Task: estimate the r²SCAN+rVV10//rev-vdW-DF2 result for the reaction AlH(dmap)* → Al(dmap)* + H* on Al-terminated Ni2Al3(10-11) (dmap: 1-dimethylamino-2-propoxide) (remark: this method puts whole depositions too far uphill).
Answer: energy change of the surface reaction, each species adsorbed on its own 0.11 eV

Q: What does r²SCAN+rVV10 give for the ligand transfer F* + TiCl4 → Cl* + TiFCl3, which hands Cl to a top Hf atom (originally bonded to 5 F and 3 O; already with 1 Cl in place of as many F) on F-covered monoclinic HfO2(-111), 18.3 F atoms/nm² (1.31 nm² supercell) (remark: not checked against measurements; the ligand ends on another atom; the starting surface has a lower form; the surface is metastable, as it has a lower form)?
A: The ΔEr from the lowest-energy bound state found to the separated products is 1.26 eV.

Task: estimate the rev-vdW-DF2 result for the reaction CH3* → CH2* + H* on Si-terminated Mo3Si(110) precovered with 7.4 CH3 per nm² (supercell area of 1.35 nm²) (remark: not checked against measurements; the layer rearranges into a lower form than its reference; the layer has a lower arrangement that the search missed).
Answer: energy change of the surface reaction, each species adsorbed on its own 0.35 eV

Q: What does RPBE//rev-vdW-DF2 give for the step AlCl3* + CuCl* → AlCl4* + Cu* on θ-CuAl2(101) terminated by Al/Cu (remark: this method puts whole depositions too far uphill)?
A: The energy change of the surface reaction, each species adsorbed on its own is 0.30 eV.

Task: estimate the rev-vdW-DF2 result for the reaction cyclo[C(CHCHO)CHCHCHCH]* + O* → cyclo[C(CHCO)CHCHCHCH]* + OH* on Rh(100) (remark: not checked against measurements).
Answer: energy change of the surface reaction, each species adsorbed on its own -0.06 eV

Task: estimate the r²SCAN+rVV10 result for the etch step HCl(g) → Cl (on 1 Si) + H (on 1 N) (HCl splitting its H-Cl bond, starting over Si and N) on bare β-Si3N4(10-10) (1.32 nm² cell) (remark: not checked against measurements).
Answer: reaction energy from separated reactants to product -4.21 eV

Q: What does r²SCAN+rVV10 give for the etch step I(g) → I (on the site's own Ge), with none of the surface's bonds parted (the first reaction of I• near the Ge-Ge back bond of (*Ge)3GeI) on Ge(111) with every top Ge atom bearing a single H (1.25 nm² supercell) (remark: not checked against measurements; its electronic state is in doubt; the product is barely a minimum; without the halogen atom's spin-orbit coupling)?
A: The reaction energy from the separated reactants to the product is -0.15 eV.

Task: estimate the RPBE//r²SCAN+rVV10 result for the ligand transfer F* + AlCl3 → Cl* + AlFCl2, which hands Cl to a top Mg atom (originally bonded to 5 F) on MgF2(110) (1.58 nm² supercell) (remark: not checked against measurements; the ligand ends on another atom).
Answer: ΔEr from the lowest-energy bound state found to the separated products 1.29 eV

Task: estimate the optB88-vdW//rev-vdW-DF2 result for the reaction ZrF* → Zr* + F* on Si-terminated ZrSi2(021) (axes c < a < b) (remark: this method puts whole depositions too far uphill).
Answer: energy change of the surface reaction, each species adsorbed on its own 0.91 eV

Q: What does RPBE//rev-vdW-DF2 give for the dissociation of adsorbed SiH3Br to adsorbed SiH3 and Br on Sc/Si-terminated ScSi(010) (unit cell with c < a < b) (remark: not checked against measurements)?
A: The energy change of the surface reaction, each species adsorbed on its own is -1.40 eV.

Q: What does rev-vdW-DF2 give for the dissociation of adsorbed HI into adsorbed H and I on Ru(0001) with 2.9 preadsorbed CH2CHCH2 per nm² (supercell area of 1.02 nm²) (remark: not checked against measurements)?
A: The energy change of the surface reaction, each species adsorbed on its own is -2.32 eV.

Q: What does rev-vdW-DF2//r²SCAN+rVV10 give for the etch step (*Ge)2SiCl2 → the surface without it + SiCl2(g) (SiCl2 leaving; once the site has reacted with 1 Cl2) on Si0.5Ge0.5(100)-(2×1), with one Cl on each dimer atom (at the Si that starts bonded to Cl at 2.03, Cl at 2.09, Ge at 2.37 and Ge at 2.43 Å, whose 2.37 Å bond breaks, whose 2.43 Å bond breaks, 1.22 nm² cell) (remark: r2SCAN+rVV10 missed its lab check on desorption; includes the strain of a crowded layer; one random arrangement of the alloy)?
A: The energy of reaction to form the isolated products is 0.99 eV.

Task: estimate the RPBE//r²SCAN+rVV10 result for the ligand transfer F* + TiBr4 → Br* + TiFBr3, which hands Br to a top Zn atom (originally bonded to 4 F and 1 O) on fluorinated (10-10)-oriented wurtzite ZnO, fluorine areal density 11.9×10¹⁴ cm⁻² (1.34 nm² supercell) (remark: not checked against measurements; the surface is metastable, as it has a lower form).
Answer: reaction energy from the separated reactants to the separated products -0.78 eV, energy change from the separated reactants to the products as adsorbed, desorption not included 0.00 eV and product desorption energy -0.77 eV

Task: estimate the optB88-vdW//rev-vdW-DF2 result for the reaction Al(iPr-amd)Cl* → AlCl* + iPr-amd* on Al-terminated NiAl(100) (iPr-amd: N,N'-diisopropylacetamidinate) (remark: this method puts whole depositions too far uphill).
Answer: energy change of the surface reaction, each species adsorbed on its own -0.25 eV

Q: What does optB88-vdW//rev-vdW-DF2 give for H transfer from adsorbed CHC to the Si/Ti-terminated C54-TiSi2(131) surface (unit cell with a < b < c) to give C2* and H* (remark: not checked against measurements)?
A: The energy change of the surface reaction, each species adsorbed on its own is 0.17 eV.

Q: What does r²SCAN+rVV10 give for the reaction Si-H + CH3OH → Si-OCH3 + H2 of one molecule with one Si-H bond in hydrogenated a-Si containing 10 atomic percent hydrogen (represented by H12Si108) (bond length 1.49 Å at one typical site, Si under attack bonded to 1 H and 3 Si, leaving H to 1 Si) (remark: this method missed its lab check on reaction energies; a learned potential made the glass; some cells of the glass have a lower form)?
A: The reaction energy E_rxn (w.r.t. the isolated molecule and bare glass, by-product outgassed, negative if downhill) is -0.09 eV.

Task: estimate the RPBE//rev-vdW-DF2 result for SiH3Cl(a) → SiH2Cl(a) + H(a) on Si-terminated NiSi2(111) predosed to a coverage of 15.6 Ni atoms/nm² (supercell area of 1.15 nm²) (remark: not checked against measurements).
Answer: energy change of the surface reaction, each species adsorbed on its own -0.05 eV

Q: What does optB88-vdW//rev-vdW-DF2 give for the reaction Al(N(CH3)2)(C2H5)2* → Al(N(CH3)2)(C2H5)* + C2H5* on Al-terminated D023-ZrAl3(110) (remark: this method puts whole depositions too far uphill)?
A: The energy change of the surface reaction, each species adsorbed on its own is -0.20 eV.

Task: estimate the rev-vdW-DF2 result for dissociation of adsorbed Si3H8 into SiH3SiHSiH3* and H* on Si-terminated MoSi2(112) (tetragonal phase) bearing 2.4 (CH3)3CN per nm² (supercell area of 1.65 nm²) (remark: not checked against measurements; the layer rearranges into a higher form than its reference, and a lower one may exist).
Answer: energy change of the surface reaction, each species adsorbed on its own -0.83 eV

Q: What does PBE0-D3(BJ) on r²SCAN+rVV10 geometries give for the reaction Ga-O + HF → Ga-F + H-O of one molecule with one Ga-O bond in Ga2O3 in the amorphous state (attack on Ga bonded to 5 O, cleaving one typical 1.84 Å bond to O that links 3 Ga, at 99° and 129° to that bond) (remark: the same calculation in r2SCAN+rVV10 missed its lab check on reaction energies; a learned potential made the glass; other bonds change too; the search is unsure in glasses with a metal; the attacked bond doesn't fully break)?
A: The energy of reaction from the separated gas molecule and glass, negative when energetically favored is -0.38 eV.

Task: estimate the rev-vdW-DF2 on r²SCAN+rVV10 geometries result for the reaction Se-Se + HBr → Se-Br + H-Se of one molecule with one Se-Se bond in GeSe2 in the amorphous state (bond length 2.35 Å at one typical site, Se under attack bonded to 1 Se and 1 Ge, leaving Se to 1 Se and 1 Ge, inclined 91° to the bond) (remark: the same calculation in r2SCAN+rVV10 missed its lab check on reaction energies; a learned potential made the glass; includes a lasting rearrangement of the glass).
Answer: energy of reaction from the separated gas molecule and glass, negative when energetically favored 0.00 eV

Q: What does RPBE//rev-vdW-DF2 give for *CH2C(C)NCCHN → *CHC(C)NCCHN + *H on the Co/Si-terminated CoSi2(110) facet (remark: not checked against measurements)?
A: The energy change of the surface reaction, each species adsorbed on its own is 0.25 eV.

Task: estimate the optB88-vdW//rev-vdW-DF2 result for the reaction CH3CH* → CH3C* + H* on Si/Ti-terminated Ti5Si3(0001) (remark: not checked against measurements; the program warned about an electronic state).
Answer: energy change of the surface reaction, each species adsorbed on its own -1.06 eV

Q: What does rev-vdW-DF2 on r²SCAN+rVV10 geometries give for the reaction Ge-Ge + CH3OH → Ge-OCH3 + H-Ge of one molecule with one Ge-Ge bond in GeSe in the amorphous state (at one typical 2.6 Å bond, attacked Ge bonded to 3 Se and 1 Ge, leaving Ge bonded to 2 Se and 1 Ge at 94° and 103° to the bond) (remark: the same calculation in r2SCAN+rVV10 missed its lab check on reaction energies; a learned potential made the glass; the attacked bond doesn't fully break)?
A: The energy of reaction from the separated gas molecule and glass, negative when energetically favored is 0.99 eV.